bond-breaking step that turns adsorbed TiH(NH2)Cl into adsorbed Ti(NH2)Cl plus hydrogen adatom on N/Ti-terminated TiN(100)
functional: r2SCAN+rVV10//rev-vdW-DF2
remark: the same calculation in rev-vdW-DF2 missed its lab check
activation barrier from the adsorbed reactant: 1.22 eV

neutral complex [Ga(C6H4O2)(OH)(H2O)3] in water, octahedral, singlet, ligand bound by 2 phenolic O; ligand, in any protonation state: catecholate
functional: ωB97M-V/SMD//B3LYP-D4 with no outer waters
HOMO energy: -7.480 eV
LUMO energy (may be a diffuse state): 0.470 eV
continuum solvation energy: -208.5 kJ/mol
dipole moment: 15.82 D

Mo(111) slab with a CO adsorbate layer, periodic surface cell of 1.2 square nanometres
functional: optB88-vdW//rev-vdW-DF2
remark: lies above a mixture of thinner and denser layers in rev-vdW-DF2
mean adsorption energy per adsorbate (negative if bound) (17.5 per nm²): -1.05 eV

polar Pca2₁ phase of Hf0.5Zr0.5O2 with 18.8 cat.% Ce, stress-free, single Hf13Zr13Ce6O64 special quasirandom structure, lowest-barrier path found without constraints for polarization reversal in 32 formula units
functional: HSE06 on r2SCAN+rVV10 geometries
theoretical band gap (at the transition state): 3.8 eV

glassy InGaZnO4, In atom (with a share of the trapped electrons; neighbours O at 2.06, 2.22, 2.28 and 2.31 Å; nearest metal Ga at 2.62 Å; 1.58 Å from the defect) at an O vacancy (charge 0; the missing O was bonded to 2 In and 2 Ga; nearest metals In at 1.6 Å, Ga at 2.0 Å, Ga at 2.4 Å, In at 2.6 Å and Zn at 2.9 Å)
functional: LAK on r2SCAN geometries
remark: such values missed their lab check, which had only other elements; a learned potential made the glass
quadrupole coupling C_Q of ¹¹⁵In: -353 MHz
field-gradient asymmetry η: 0.23

pristine tungsten (100) surface, one impact of a neutral 8 eV He atom, incidence: normal, impact parameters: 0.55 Å (first-layer W) and 1.49 Å (W, 1.5 Å deep), slab temperature: 0 K, depth origin: topmost host atom, positive downward
functional: r2SCAN molecular dynamics
remark: one trajectory, not a mean
gain in potential energy (at 0.7 fs): 0.03 eV
gain in potential energy (at 4 fs): 0.10 eV
gain in potential energy (at 7.3 fs): 0.27 eV
gain in potential energy (at 10.7 fs): 1.28 eV
gain in potential energy (at 14.4 fs): 6.85 eV
gain in potential energy (at 16.5 fs): 3.00 eV

amorphous indium-gallium oxide (3:1 In:Ga), In atom (bonded to 5 O; 3.87 Å from the defect) at interstitial H (charge -1; as a hydroxyl; nearest metals In at 2.7 Å, In at 2.7 Å, In at 2.7 Å, In at 2.8 Å and In at 2.9 Å)
functional: LAK on r2SCAN geometries
remark: such values missed their lab check, which had only other elements; a learned potential made the glass; it may ionize in a larger cell; metals trap two of the electrons, and in HSE06 such forms are almost never as stable as charge +1
quadrupole coupling C_Q of ¹¹⁵In: -142 MHz

Ta_4/β-Mo2N(001) (bare surface), lowest-energy 3D or upright configuration
functional: PBEsol
shortest Ta-Ta distance within the cluster: 2.56 Å
shortest distance to a surface N atom: 2.08 Å
net Bader charge on the cluster: 1.20 e
net Hirshfeld spin moment on the cluster: 1.5 μB
adhesion energy against the free cluster frozen in this shape (positive if bound): 10.55 eV

gaseous PH2(NCO), name: (isocyanato)phosphine
functional: PBE0-D3(BJ)//ωB97X-D3(BJ)
remark: not checked against measurements
vertical ionization energy: 9.77 eV
adiabatic ionization energy: 9.18 eV
adiabatic electron affinity (the anion is in loosely held pieces): 0.27 eV
anion vertical detachment energy (the anion is in loosely held pieces): 2.75 eV

cleavage of hydrogen from surface-bound (CH3)3CN, with CH3C(CH2)(CH3)N and H both staying adsorbed, on TaSi2(10-12) terminated by silicon
functional: r2SCAN+rVV10//rev-vdW-DF2
remark: the same calculation in rev-vdW-DF2 missed its lab check; the surface itself rearranges
activation barrier from the adsorbed reactant: 1.63 eV

(2×1) Ge(100) with Cl on every dimer atom, one each, etch step (*Ge)GeCl3 + *Ge-Cl → *Ge-*Ge + GeCl4(g), where the two that stay were already bonded before the step (GeCl4 leaving, with a neighbour's Cl; once the site has reacted with 2 HCl), in-plane supercell area: 1.28 nm2
functional: HSE06-D3(BJ)//r2SCAN+rVV10
remark: not checked against measurements; includes the strain of a crowded layer
reaction energy (to the adsorbed products, before desorption): 0.87 eV

gaseous COI2, name: diiodooxocarbon
functional: ωB97X-D3(BJ)
Hirshfeld charge on the C atom: 0.08 e
Hirshfeld charge on the O atom: -0.18 e
Hirshfeld charge on each I atom: 0.05 e